{"compound": "In4Te2SeS", "space_group": "Fmm2", "method": "PET-OMAD-S (machine-learned potential)", "ΔHf [eV per atom]": -0.3}
{"compound": "quartz (silica)", "space_group": "P3₂21", "method": "RPBE", "remark": "doubtful: it includes the strain energy of another functional's geometry", "total energy with respect to the P41212 structure [meV per atom]": 16.78}
{"compound": "tetragonal In₂GaN₃", "space_group": "I-4m2", "method": "GFN1-xTB (tight binding)", "bulk modulus B [GPa]": 84}
{"compound": "trigonal InGa₂Bi₃", "space_group": "P3m1", "system": "(0001) plane strained biaxially by +0.8%", "method": "DFT-PBEsol", "volume [Å^3/atom]": 34}